First-principles data

intermetallic Ca3Mg4 (0001) in P63/m, 8.2 Å thick film by DFT (PBEsol) → vacuum work function 3.32 eV
intermetallic ScIrAl2, (001) slab, film thickness ~14 Å, plane indexed on the ordered lattice, Ga replacing the outermost Al atoms by OFR2 → vacuum work function 4.25 eV
Co2WSi2 (cobalt tungsten silicide) in I4/mmm, (100) surface, 7.0 Å thick film by r2SCAN meta-GGA → vacuum work function 5.03 eV
Hf5Te4 (hafnium telluride) in I4/m, (101) surface, 10.5 Å thick film by HSE06 hybrid DFT → vacuum work function 3.61 eV
TaMoS2Te2 in Pm, sheet, 3 layers by HSE03 (remark: doubtful) → vacuum work function 4.98 eV
intermetallic Sr2PdIn2 (001) in C2/m, 11.0 Å thick film by DFT (PBEsol) → vacuum work function 3.15 eV
Pt2AuZn6 in C2/m, (010) surface, 5.7 Å film by HSE06 hybrid DFT → vacuum work function 4.43 eV
Ba2CuN2 (barium copper nitride) in I4/mmm, (100) surface, 8.0 Å thick film by DFT-LDA → vacuum work function 2.15 eV
Zr3O2 in R-3c, (10-11) surface, 6.9 Å film by HSE06 hybrid DFT → vacuum work function 2.84 eV
ZrFeSb (zirconium iron antimonide) in P63mc, (11-20) surface, 10.8 Å thick film by HSE06 hybrid DFT → vacuum work function 4.02 eV
Sr2In2Al in C2/m, (100) surface, 10.4 Å film by OFR2 → vacuum work function 3.04 eV
Y2Al3Si2 (yttrium aluminum silicide) in C2/m, (001) surface, 6.4 Å thick film by DFT-LDA → vacuum work function 3.40 eV
intermetallic Mg4NbPd5 (110) in P4/mmm, 8.3 Å thick film by r2SCAN+rVV10 → vacuum work function 4.18 eV
YFeCrSi2 (yttrium iron chromium silicide) in I-4m2, (100) surface, 5.8 Å thick film by DFT (PBEsol) → vacuum work function 4.12 eV
intermetallic CaGa4 (010) in C2/m, 12.1 Å thick film by r2SCAN meta-GGA → vacuum work function 3.99 eV
VPtSe4, W substituting for V in a sheet, 1 in 6 by WC (remark: doubtful) → vacuum work function 4.78 eV
HfB in Cmcm, (001) surface, 11.2 Å film by HSE06 hybrid DFT → vacuum work function 3.22 eV
intermetallic CoNi (010) in Pnma, 7.9 Å thick film by HSE06 hybrid DFT (remark: doubtful) → vacuum work function 4.37 eV
intermetallic TiW3 (0001) in R-3m, 5.5 Å thick film by v2-sregTM → vacuum work function 4.04 eV
intermetallic Ta2WMo6 (001) in C2/m, 9.8 Å thick film by DFT (PBEsol) → vacuum work function 3.82 eV
intermetallic BaPd2Ag4 (100) in I4/mmm, 3.5 Å thick film by SG4 → vacuum work function 4.42 eV
Sc4NS in C2/m, (010) surface, 10.0 Å film by DFT (PBEsol) → vacuum work function 3.08 eV
Pd2Ga2Al in P-3m1, (0001) surface, 10.3 Å film by DFT (PBEsol) → vacuum work function 4.36 eV
Sc3PtGa5 in P-62m, (10-10) surface, 11.4 Å film by HSE06 hybrid DFT → vacuum work function 3.83 eV
intermetallic TiPtAu (101) in P4/nmm, 9.3 Å thick film by r2SCAN+rVV10 → vacuum work function 5.01 eV
HfCo2Al5 in I4/mmm, (100) surface, 9.8 Å film by N12 → vacuum work function 4.27 eV
CaFeNiSi2 (calcium iron nickel silicide) in I-4m2, (100) surface, 11.6 Å thick film by WC → vacuum work function 3.72 eV
Hf3S2SeTe3 in Cm, two-dimensional structure, number of layers: 2 by rev-vdW-DF2 → vacuum work function 4.99 eV
intermetallic TiNbNi (010) in Ima2, 12.1 Å thick film by optB86b-vdW → vacuum work function 3.75 eV
intermetallic Ti2TaZn6 (10-10) in P6/mmm, 12.6 Å thick film by r2SCAN meta-GGA → vacuum work function 4.75 eV
Sc6SeS5 (010) in C2/m, 11.0 Å thick film by HSE06 hybrid DFT → vacuum work function 2.63 eV
YbCuSb2, (100) film, about 13 Å thick, with Y for the outermost Yb by DFT (PBEsol) → vacuum work function 4.08 eV